With r²SCAN on r²SCAN+rVV10 geometries, we obtain for a surface Hf atom (bonded to 4 O and 2 F, and to O of the adsorbate; 1.0 Å below the adsorbate-free surface's top heavy atom; one of 2 alike) beside reacted Si(OEt)4 (split into C6H15O3Si (on Hf and O) and C2H5O (on Hf)) on F-terminated monoclinic HfO₂(001) (7.6 bridging F/nm²) (0.95 nm⁻² coverage) (remark: one of several forms of this termination; the surface is metastable, as it has a lower form; other products may be lower) a Bader charge of Hf (ground state) of 2.67 e and a Bader charge of Hf (with the core hole, counting its charge) of 2.84 e.